* hexagonal Ti$_{5}$Ge$_{3}$ (P6$_{3}$/mcm), neutral hydrogen interstitial, 32-atom cell: DFT (PBE) density of electronic states g(E) within roughly 0.4 eV on either side of the Fermi level 0.766 states/eV per atom